harmonic transition-state theory on r²SCAN+rVV10//rev-vdW-DF2 predicts that CO₂(ads) → CO(ads) + O(ads) on the Rh(100) surface (remark: the same calculation in rev-vdW-DF2 missed its lab check on barriers) has a log10 of the forward rate constant in s⁻¹ (200 °C) of 9.4, a log10 of the forward rate constant in s⁻¹ (300 °C) of 10.1, a log10 of the forward rate constant in s⁻¹ (400 °C) of 10.6, a log10 of the backward rate constant in s⁻¹ (300 °C, per site at unit coverages) of 2.8 and a log10 of the reaction probability per collision from the gas (300 °C) of -0.2.

harmonic transition-state theory on r²SCAN+rVV10//rev-vdW-DF2 gives the reaction RhCl(CO)* → RhCl* + CO* on Si-terminated MnP-type RhSi(011) (axes b < a < c) precovered with 3.8 Cl per nm² (surface cell area 1.58 nm²) (remark: the same calculation in rev-vdW-DF2 missed its lab check on clean surfaces' barriers; the barrier may be too high, as the path starts above the reactants' lowest state; the saddle has no imaginary mode on a rigid slab) a log10 of the forward rate constant in s⁻¹ (200 °C) of 0.3, a log10 of the forward rate constant in s⁻¹ (300 °C) of 2.4, a log10 of the forward rate constant in s⁻¹ (400 °C) of 3.9 and a log10 of the backward rate constant in s⁻¹ (300 °C, per site at unit coverages) of 5.2.

harmonic transition-state theory on optB88-vdW//rev-vdW-DF2 predicts that the reaction Ni(EtCp)* + H* → Ni* + EtCpH* on Ni/Si-terminated NiSi(010) (axes b < a < c) (EtCpH: 1-ethylcyclopentadiene) (remark: the same calculation in rev-vdW-DF2 missed its lab check on barriers; the surface itself rearranges; only an estimate, as no saddle converged) has a log10 of the forward rate constant in s⁻¹ (200 °C, per site at unit coverages) of -6.6, a log10 of the forward rate constant in s⁻¹ (300 °C, per site at unit coverages) of -3.0, a log10 of the forward rate constant in s⁻¹ (400 °C, per site at unit coverages) of -0.5 and a log10 of the backward rate constant in s⁻¹ (300 °C, per site at unit coverages) of -4.8.

harmonic transition-state theory on rev-vdW-DF2 gives the reaction TiBr₄* + SiI₃* → TiBr₃* + SiBrI₃* on TiSi₂(131) (C54) with a mixed Si/Ti termination (axis convention a < b < c) (remark: this method missed its lab check on barriers; a reactant or product has no intact minimum; further bonds break past the saddle) a log10 of the forward rate constant in s⁻¹ (200 °C, per site at unit coverages) of 1.8, a log10 of the forward rate constant in s⁻¹ (300 °C, per site at unit coverages) of 3.7 and a log10 of the forward rate constant in s⁻¹ (400 °C, per site at unit coverages) of 5.0.

harmonic transition-state theory on r²SCAN+rVV10//rev-vdW-DF2 gives the reaction Ru(cyclo[CCHCHCHCH])(Cp)* → Ru(Cp)* + cyclo[CCHCHCHCH]* on Ru(0001) (remark: the same calculation in rev-vdW-DF2 missed its lab check on barriers; an adsorbate's ring lies on the surface, and has nearly left its metal) a log10 of the forward rate constant in s⁻¹ (200 °C) of 4.5, a log10 of the forward rate constant in s⁻¹ (300 °C) of 6.0 and a log10 of the forward rate constant in s⁻¹ (400 °C) of 7.1.

harmonic transition-state theory on optB88-vdW//rev-vdW-DF2 gives the reaction Mo(CH2CHCH2)Cp(CO)2* + O* → Mo(cyclo[CCHCHCHCH])(CH2CHCH2)(CO)2* + OH* on Mo(110) precovered with 9.1 O per nm² (surface cell area 1.75 nm²) (remark: the same calculation in rev-vdW-DF2 missed its lab check on clean surfaces' barriers; may be too fast, as any rise to the separated fragments isn't counted) a log10 of the forward rate constant in s⁻¹ (200 °C, per site at unit coverages) of -7.4, a log10 of the forward rate constant in s⁻¹ (300 °C, per site at unit coverages) of -4.0 and a log10 of the forward rate constant in s⁻¹ (400 °C, per site at unit coverages) of -1.7.

harmonic transition-state theory on RPBE//rev-vdW-DF2 gives the surface reaction Al(CH₃)₂Cl* → Al(CH₃)₂* + Cl* over NiAl(110) (Al/Ni termination) at a Me-amd coverage of 3.0 per nm² (1.64 nm² cell, Me-amd: N,N'-dimethylacetamidinate) (remark: may be too fast, as any rise to the separated fragments isn't counted; the reactant is unbound in this method, so this means little) a log10 of the forward rate constant in s⁻¹ (200 °C) of -22.2, a log10 of the forward rate constant in s⁻¹ (300 °C) of -16.6 and a log10 of the forward rate constant in s⁻¹ (400 °C) of -12.6.

harmonic transition-state theory on rev-vdW-DF2 gives COOH_ad → CO_ad + OH_ad on ZrSi₂(021) (Si-term., c < a < b) (remark: this method missed its lab check on barriers; the barrier may be too low, as DFT didn't follow the whole path) a log10 of the forward rate constant in s⁻¹ (200 °C) of 7.0, a log10 of the forward rate constant in s⁻¹ (300 °C) of 8.3, a log10 of the forward rate constant in s⁻¹ (400 °C) of 9.3 and a log10 of the backward rate constant in s⁻¹ (300 °C, per site at unit coverages) of 0.6.

harmonic transition-state theory on optB88-vdW//rev-vdW-DF2 gives scission of surface-bound Hf(HI)(NH)I₂ into surface-bound Hf(NH)I₂ and HI on the Hf/N termination of HfN(100) (remark: the same calculation in rev-vdW-DF2 missed its lab check on barriers; freeing the products takes more than this barrier; a reactant or product has no intact minimum) a log10 of the forward rate constant in s⁻¹ (200 °C) of 10.7, a log10 of the forward rate constant in s⁻¹ (300 °C) of 11.0 and a log10 of the forward rate constant in s⁻¹ (400 °C) of 11.3.

harmonic transition-state theory on r²SCAN+rVV10//rev-vdW-DF2 gives the AlHCl₂* → AlHCl* + Cl* step on the (101) face of Al/Cu-terminated θ-CuAl₂ (remark: the same calculation in rev-vdW-DF2 missed its lab check on barriers) a log10 of the forward rate constant in s⁻¹ (200 °C) of 12.8, a log10 of the forward rate constant in s⁻¹ (300 °C) of 12.9, a log10 of the forward rate constant in s⁻¹ (400 °C) of 13.0, a log10 of the backward rate constant in s⁻¹ (300 °C, per site at unit coverages) of 10.9 and a log10 of the reaction probability per collision from the gas (300 °C) of 0.0.

harmonic transition-state theory on optB88-vdW//rev-vdW-DF2 predicts that the reaction Pt(CH3)3(Cp)* → Pt(CH2)(CH3)2(Cp)* + H* on Si-terminated PtSi(011) (axes b < a < c) precovered with 5.7 Cl per nm² (surface cell area 1.58 nm²) (remark: the same calculation in rev-vdW-DF2 missed its lab check on clean surfaces' barriers; the surface itself rearranges; the layer rearranges into a higher form than its reference, and a lower one may exist; may be too fast, as any rise to the separated fragments isn't counted) has a log10 of the forward rate constant in s⁻¹ (200 °C) of -15.7, a log10 of the forward rate constant in s⁻¹ (300 °C) of -11.0, a log10 of the forward rate constant in s⁻¹ (400 °C) of -7.7 and a log10 of the reaction probability per collision from the gas (300 °C, if the layer doesn't block it) of -23.9.

harmonic transition-state theory on r²SCAN+rVV10//rev-vdW-DF2 predicts that MoOCl* → MoCl* + O* on the Mo/Si-terminated (110) surface of tetragonal MoSi₂ (remark: the same calculation in rev-vdW-DF2 missed its lab check on barriers; the saddle has no imaginary mode on a rigid slab) has a log10 of the forward rate constant in s⁻¹ (200 °C) of -2.6, a log10 of the forward rate constant in s⁻¹ (300 °C) of 0.1, a log10 of the forward rate constant in s⁻¹ (400 °C) of 2.0 and a log10 of the backward rate constant in s⁻¹ (300 °C, per site at unit coverages) of 6.6.

harmonic transition-state theory on RPBE//rev-vdW-DF2 gives SiH₃CH₃* → CH₃* + SiH₃* on Ta-precovered, Si-terminated TaSi₂(101̄2) (17.7 Ta/nm²) (surface cell area 1.53 nm²) (remark: it may split as it lands; the layer has a lower arrangement that the search missed; the barrier may be too high, as the path starts above the reactants' lowest state) a log10 of the forward rate constant in s⁻¹ (200 °C) of 3.8, a log10 of the forward rate constant in s⁻¹ (300 °C) of 5.4 and a log10 of the forward rate constant in s⁻¹ (400 °C) of 6.6.

harmonic transition-state theory on r²SCAN+rVV10//rev-vdW-DF2 predicts that the reaction Ir(EtCp)(cod)* → Ir(cyclo[C(CHCH3)CHCHCHCH])(cod)* + H* on Ir(211) precovered with 5.5 H per nm² (1.82 nm² cell, cod: 1,5-cyclooctadiene) (remark: the same calculation in rev-vdW-DF2 missed its lab check on clean surfaces' barriers; an adsorbate's ring lies on the surface, and has nearly left its metal; may be too fast, as any rise to the separated fragments isn't counted) has a log10 of the forward rate constant in s⁻¹ (200 °C) of 7.5, a log10 of the forward rate constant in s⁻¹ (300 °C) of 8.4 and a log10 of the forward rate constant in s⁻¹ (400 °C) of 9.1.

harmonic transition-state theory on rev-vdW-DF2 predicts that the step Si₃H₈* → SiH₃SiH₂SiH₂* + H* on EtCp-precovered CoSi(100) (Co/Si termination, 1.9 EtCp nm⁻²) (surface cell area 1.56 nm²) (remark: this method missed its lab check on clean surfaces' barriers; it may split as it lands; the barrier may be too low, as DFT didn't follow the whole path) has a log10 of the forward rate constant in s⁻¹ (200 °C) of 9.0, a log10 of the forward rate constant in s⁻¹ (300 °C) of 9.8 and a log10 of the forward rate constant in s⁻¹ (400 °C) of 10.4.

harmonic transition-state theory on optB88-vdW//rev-vdW-DF2 predicts that SiH₃N(CH₃)₂* → N(CH₃)₂* + SiH₃* on Br-precovered, Si-terminated Mo₃Si(110) (7.4 Br/nm²) (surface cell area 1.35 nm²) (remark: the same calculation in rev-vdW-DF2 missed its lab check on clean surfaces' barriers; may be too fast, as any rise to the separated fragments isn't counted) has a log10 of the forward rate constant in s⁻¹ (200 °C) of -29.4, a log10 of the forward rate constant in s⁻¹ (300 °C) of -22.7, a log10 of the forward rate constant in s⁻¹ (400 °C) of -17.9 and a log10 of the reaction probability per collision from the gas (300 °C, if the layer doesn't block it) of -34.3.

harmonic transition-state theory on rev-vdW-DF2 gives the transfer of one chlorine atom from IrCl(CO)₃* to the surface, leaving Ir(CO)₃*, on IrAl(110) (Al/Ir-terminated, 3.9 preadsorbed C₂H₅/nm²) (surface cell area 1.02 nm²) (remark: this method missed its lab check on clean surfaces' barriers; the saddle has no imaginary mode on a rigid slab; may be too fast, as any rise to the separated fragments isn't counted) a log10 of the forward rate constant in s⁻¹ (200 °C) of 8.9, a log10 of the forward rate constant in s⁻¹ (300 °C) of 9.5 and a log10 of the forward rate constant in s⁻¹ (400 °C) of 10.0.

harmonic transition-state theory on RPBE//rev-vdW-DF2 predicts that the reaction AlH2(acac)* → AlH2* + acac* on Al/Cu-terminated η2-CuAl(001) (axes b < c < a) (acac: acetylacetonate) (remark: no saddle was found on the path) has a log10 of the forward rate constant in s⁻¹ (200 °C) of 6.6, a log10 of the forward rate constant in s⁻¹ (300 °C) of 8.4, a log10 of the forward rate constant in s⁻¹ (400 °C) of 9.6, a log10 of the backward rate constant in s⁻¹ (300 °C, per site at unit coverages) of 9.9 and a log10 of the reaction probability per collision from the gas (300 °C) of -2.2.

harmonic transition-state theory on optB88-vdW//rev-vdW-DF2 gives the step HCl* → Cl* + H* on the Si-terminated NiSi₂(111) surface with a Cl precoverage of 5.2 nm⁻² (surface cell area 1.15 nm²) (remark: the same calculation in rev-vdW-DF2 missed its lab check on clean surfaces' barriers) a log10 of the forward rate constant in s⁻¹ (200 °C) of 8.5, a log10 of the forward rate constant in s⁻¹ (300 °C) of 9.2, a log10 of the forward rate constant in s⁻¹ (400 °C) of 9.6 and a log10 of the backward rate constant in s⁻¹ (300 °C, per site at unit coverages) of 2.0.

harmonic transition-state theory on r²SCAN+rVV10//rev-vdW-DF2 predicts that the reaction CHCHCHC* → CCHCHC* + H* on Al-terminated Ni2Al3(10-11) (remark: the same calculation in rev-vdW-DF2 missed its lab check on barriers) has a log10 of the forward rate constant in s⁻¹ (200 °C) of -3.4, a log10 of the forward rate constant in s⁻¹ (300 °C) of -0.4, a log10 of the forward rate constant in s⁻¹ (400 °C) of 1.7 and a log10 of the backward rate constant in s⁻¹ (300 °C, per site at unit coverages) of 0.6.

harmonic transition-state theory on optB88-vdW//rev-vdW-DF2 gives scission of surface-bound CHCHCC into surface-bound C₂H₂ and C2 on the Co/Si termination of CoSi₂(110) (remark: the same calculation in rev-vdW-DF2 missed its lab check on barriers) a log10 of the forward rate constant in s⁻¹ (200 °C) of 1.9, a log10 of the forward rate constant in s⁻¹ (300 °C) of 3.9, a log10 of the forward rate constant in s⁻¹ (400 °C) of 5.3 and a log10 of the backward rate constant in s⁻¹ (300 °C, per site at unit coverages) of 4.7.

harmonic transition-state theory on optB88-vdW//rev-vdW-DF2 predicts that the reaction Sc(cyclo[C(CH2)CHCHCHCH])* → Sc* + cyclo[C(CH2)CHCHCHCH]* on Sc/Si-terminated ScSi(010) (axes c < a < b) (remark: the same calculation in rev-vdW-DF2 missed its lab check on barriers) has a log10 of the forward rate constant in s⁻¹ (200 °C) of -2.8, a log10 of the forward rate constant in s⁻¹ (300 °C) of 0.0, a log10 of the forward rate constant in s⁻¹ (400 °C) of 1.9 and a log10 of the backward rate constant in s⁻¹ (300 °C, per site at unit coverages) of 8.1.

harmonic transition-state theory on r²SCAN+rVV10//rev-vdW-DF2 predicts that the reaction Ru(C6H6)(chd)* → Ru(cyclo[CCHCHCHCHCH])(chd)* + H* on Al-terminated RuAl(100) precovered with 1.9 CH3CH(CH2)CH3 per nm² (1.61 nm² cell, chd: 1,3-cyclohexadiene) (remark: the same calculation in rev-vdW-DF2 missed its lab check on clean surfaces' barriers; the barrier may be too low, as DFT didn't follow the whole path; may be too fast, as any rise to the separated fragments isn't counted) has a log10 of the forward rate constant in s⁻¹ (200 °C) of 7.9, a log10 of the forward rate constant in s⁻¹ (300 °C) of 8.8 and a log10 of the forward rate constant in s⁻¹ (400 °C) of 9.4.

harmonic transition-state theory on optB88-vdW//rev-vdW-DF2 predicts that the reaction CuO(Cp)* → CuO* + (Cp)* on Cu(111) (remark: the same calculation in rev-vdW-DF2 missed its lab check on barriers) has a log10 of the forward rate constant in s⁻¹ (200 °C) of 5.8, a log10 of the forward rate constant in s⁻¹ (300 °C) of 7.0, a log10 of the forward rate constant in s⁻¹ (400 °C) of 7.8 and a log10 of the backward rate constant in s⁻¹ (300 °C, per site at unit coverages) of 10.5.

harmonic transition-state theory on rev-vdW-DF2 gives the reaction PH* → H* + P* on Pt(111) (remark: this method missed its lab check on barriers; the saddle is mainly another motion than the bond's breaking) a log10 of the forward rate constant in s⁻¹ (200 °C) of 8.2, a log10 of the forward rate constant in s⁻¹ (300 °C) of 9.1, a log10 of the forward rate constant in s⁻¹ (400 °C) of 9.7 and a log10 of the backward rate constant in s⁻¹ (300 °C, per site at unit coverages) of 4.1.

harmonic transition-state theory on rev-vdW-DF2 predicts that the reaction Ti(CH3)2(Cp)* → Ti(CH3)2* + (Cp)* on Si/Ti-terminated Ti5Si3(0001) (remark: this method missed its lab check on barriers; the program warned about an electronic state; the saddle has no imaginary mode on a rigid slab; the barrier may be far too high, as the path may not begin at the reactant's lowest pose; an earlier saddle may be higher) has a log10 of the forward rate constant in s⁻¹ (200 °C) of 7.2, a log10 of the forward rate constant in s⁻¹ (300 °C) of 8.3, a log10 of the forward rate constant in s⁻¹ (400 °C) of 9.0 and a log10 of the backward rate constant in s⁻¹ (300 °C, per site at unit coverages) of 7.4.

harmonic transition-state theory on RPBE//rev-vdW-DF2 gives the reaction SiH2I2* → SiH2I* + I* on Si-terminated IrSi(011) (axes b < a < c) precovered with 4.4 PF3 per nm² (surface cell area 1.57 nm²) (remark: the reactant is unbound in this method, so this means little) a log10 of the forward rate constant in s⁻¹ (200 °C) of -16.0, a log10 of the forward rate constant in s⁻¹ (300 °C) of -11.2 and a log10 of the forward rate constant in s⁻¹ (400 °C) of -7.8.

harmonic transition-state theory on optB88-vdW//rev-vdW-DF2 predicts that the reaction Ti(CH3)Cp2* → Ti(CH3)(Cp)* + (Cp)* on Si-terminated TiSi(210) (axes b < c < a) (remark: the same calculation in rev-vdW-DF2 missed its lab check on barriers; the barrier may be too low, as DFT didn't follow the whole path) has a log10 of the forward rate constant in s⁻¹ (200 °C) of 10.9, a log10 of the forward rate constant in s⁻¹ (300 °C) of 11.3, a log10 of the forward rate constant in s⁻¹ (400 °C) of 11.6 and a log10 of the backward rate constant in s⁻¹ (300 °C, per site at unit coverages) of 3.8.